When Al(CH3)3 adsorbed on Al-terminated RuAl(100) precovered with 1.2 (EtCp) per nm² (lateral cell area: 1.61 nm²) is calculated with rev-vdW-DF2 (remark: this method missed its lab check on clean surfaces; the search may have missed a lower arrangement of the layer), the binding energy to the surface (negative if bound) is -1.45 eV.
When the reaction Ru(chd)(CO)2* + H2 → Ru(chd)(CO)(H2)* + CO on methylated amorphous SiO2 (a model of SiOCH), with 2.8 Si-CH3 and 1.4 OH per nm², carrying the product of Ru(chd)(CO)3 → Ru(chd)(CO)2* + CO (1.45 nm² supercell, gas pressure 10 Pa) is calculated with transition-state theory on ωB97M-V//r²SCAN+rVV10 (remark: not checked against measurements; an approximate top, which may be no true saddle; an unconfirmed saddle; one patch of a glass that a learned potential made; the slab may have a lower form; with estimated vibrations), the log10(r_net / s⁻¹) per site at 150 °C, competing reactions neglected is -13.5, the log10(r_net / s⁻¹) per site at 250 °C, competing reactions neglected is -10.4, the log10(r_net / s⁻¹) per site at 350 °C, competing reactions neglected is -8.3 and the log10(r_net / s⁻¹) per site at 450 °C, competing reactions neglected is -6.8.
We ran LDA on r²SCAN+rVV10 geometries on a 180° wall with an (100) wall plane in the polar o-phase (Pca2_1) of HfO2 (tetragonal pattern, in-register polar layers, -1% biaxial strain perpendicular to the polar axis) (remark: not checked against measurements) and found that its domain wall formation energy (DWE) is 283.2 mJ/m² and its rigid-wall hopping barrier for one step, O staying in its cation tetrahedron is 104.0 mJ/m².
When the reaction [C5H6O2]H* + Ta(NMe2)5 → [C5H6O2]Ta(NMe2)4* + HNMe2 (Ta(NMe2)5 = pentakis(dimethylamido)tantalum) at a full inhibitor layer of acetylacetone (enol) (bound by Hacac → C5H7O2* + ½ H2; 2.5 per nm²), less one molecule per cell, on Ru (0001), bare (slab cell with a surface area of 1.57 nm²) is calculated with r²SCAN+rVV10, the reacting H···N separation at the transition state is 1.50 angstrom, the reacting Ta···O separation at the transition state is 3.61 angstrom, the reacting O···H separation at the transition state is 1.10 angstrom and the reacting Ta···N separation at the transition state is 2.15 angstrom.
When oxygen vacancy in amorphous indium–gallium–zinc oxide (In:Ga:Zn atomic ratio 1:1:2) (mean over sites, E_F = E_c, versus ½O2) is calculated with HSE06 (relaxed in HSE06) (remark: a learned potential made the glass; not checked against measurements), the E_form, charge state +2 is 3.68 eV.
We ran CCSD(T)//ωB97X-D3(BJ) on the gas-phase dissociation GeMe2(OMe) → GeMe(OMe) + CH3 (remark: not checked against measurements) and found that its bond strength (BDE, 0 K) is 1.52 eV.
When Lu2Ni2In (Cmmm) (crystal structure from r2SCAN, cell edges c, a, b in order of increasing length) is calculated with LAK + Boltzmann transport with a constant relaxation time (remark: the same calculation in r2SCAN missed its lab check on Hall coefficients for a constant mean free path; a component's sign depends on the scattering that is assumed; so anisotropic that a polycrystal's value can lie far from the mean), the ordinary low-field Hall coefficient R_H for B ∥ a at 295 K (negative for electrons) is -3.59 ×10⁻¹⁰ m³/C, the ordinary Hall effect (OHE) coefficient in a weak b-axis magnetic field at 295 K (negative for electrons) is 0.065 ×10⁻¹⁰ m³/C, the 295 K low-field ordinary Hall coefficient (B along c, electrons negative, holes positive) is -1.16 ×10⁻¹⁰ m³/C and the ordinary Hall coefficient R_0 in the weak-field limit at 295 K, averaged over directions (negative for electron-like carriers) is -1.56 ×10⁻¹⁰ m³/C.
We ran HSE06 on r²SCAN geometries on an In atom (bonded to 5 O and 1 H; to 6 O without the defect; 1.92 Å from the defect) at interstitial H (charge -1; as H on metal; nearest metals Zn at 1.6 Å, In at 1.9 Å, Ga at 2.8 Å, In at 2.9 Å and In at 2.9 Å) in non-crystalline In–Ga–Zn oxide with [In]:[Ga]:[Zn] = 1:2:1 (remark: such values missed their lab check, which had only other elements; a learned potential made the glass; usually not the lowest form at this charge) and found that its ¹¹⁵In NQCC (C_Q) is 115 MHz.
When atomic F adsorbed on fluorinated wurtzite ZnO(0001), with 5.6 bridging F per nm² (coverage 0.92 per nm²) is calculated with r²SCAN+rVV10 (remark: not checked against measurements; the program warned about an electronic state; a self-trapped state could be lower; the gap nearly closes, so it's sensitive to the cell and method; the slab has an unscreened polarization field), the ΔE_ads (negative means binding) is -2.77 eV and the energy of adsorption from half an isolated F2 molecule is -1.91 eV.
When a 5-layer stack of BN in Ab Ca Ac Ca Ac stacking (bottom-up stacking notation, uppercase anions) is calculated with HSE06-D3(BJ) on r²SCAN+rVV10 geometries (remark: not checked against measurements), the out-of-plane potential difference (top minus bottom, in vacuum) is -114.5 mV and the out-of-plane 2D polarization (positive upward) is -1.014 pC/m.
When an O atom (bonded to 1 In and 3 Ga; to 1 In and 2 Ga without the defect; 3.15 Å from the defect) at an O vacancy (charge +2; the missing O was bonded to 1 In, 2 Ga and 1 Zn; nearest metals Ga at 2.1 Å, In at 2.2 Å, Ga at 2.3 Å, Zn at 2.4 Å and Ga at 3.6 Å) in InGaZnO4 quenched into the amorphous state at 270 K ps⁻¹ is calculated with DFT (r2SCAN) (remark: not checked against measurements; a learned potential made the glass; without the cell's charged background, about 0.2 eV higher per unit of positive charge; with the core hole its sign may differ), the O 1s BE shift (initial state only) vs. mean O BE of the defect-free film is 0.22 eV and the initial-state O 1s core-level binding energy shift relative to the same atom in the defect-free structure is 0.67 eV.
We ran r²SCAN-D4//ωB97X-D3(BJ) on the gas-phase dissociation Rh(Me-amd)(cod) → Rh(Me-amd) + cod (Me-amd: N,N'-dimethylacetamidinato, cod: 1,5-cyclooctadiene) (remark: not checked against measurements; a ground state's spin is unsure) and found that its bond strength (BDE, 0 K) is 4.15 eV.
We ran r²SCAN + Landauer transport on substitutional Al on Si sites at the (113) twin boundary in C54 TiSi2 (solute density 2.79 per nm², axis labels chosen so that a < b < c) (remark: this method missed its lab check on pure metals' clean boundaries; may not be converged) and found that its Δγ_GB (specific resistance change from the clean GB) is 0.090 fΩ m², its area-normalized resistance is 1.76 fΩ m², its average electron reflection coefficient is 51.4 % and its area-normalised Landauer conductance, G/A is 0.2915 ×10¹⁵ S/m².
When the reaction O(surface) + 2 HF(g) → 2 F(surface) + H2O(g) on reconstructed clean β-Ga2O3(010) surface after replacement of 7.3 O atoms per nm² with 2 F each (A = 1.37 nm² per surface cell) is calculated with r²SCAN+rVV10 (remark: not checked against measurements; a rebuilt layer, which a real surface needn't reach), the mean energy of reaction for building up this coverage from zero is -2.02 eV and the incremental reaction energy, averaged from 5.1 per nm² up to this coverage is -1.30 eV.
We ran HSE06 on r²SCAN geometries on an O atom (neighbours Ga at 1.89 Å (which has 4 O), Ga at 1.90 Å (4 O), Zn at 2.26 Å (5 O), In at 2.37 Å (4 O); 2.73 Å from the defect) at an O vacancy (charge +1; the missing O was bonded to 1 In and 2 Ga; nearest metals In at 2.1 Å, Ga at 2.1 Å, Ga at 2.8 Å, Ga at 3.2 Å and Ga at 3.3 Å) in non-crystalline In–Ga–Zn oxide with [In]:[Ga]:[Zn] = 1:3:2 (remark: a learned potential made the glass; it may ionize in a larger cell; this form is never the stable one in HSE06) and found that its s-like net spin within the atom's PAW radius is 0.018 electrons and its p-electron spin moment of the atom within its PAW sphere is 0.057 electrons.
We ran DFT (r2SCAN) on tetragonal (P42/nmc) Hf0.5Zr0.5O2 with Sr on 3.12% of the cation sites and compensating vacancies on 1.56% of the O sites (clamped to the polar phase's (001) plane at -1% biaxial strain, in its own lowest orientation, one quasi-random Zr16Hf15SrO63 cell) (remark: not checked against measurements; the tetragonal cell is distorted, and is tetragonal only on average) and found that its orientationally averaged ε_∞ is 4.83.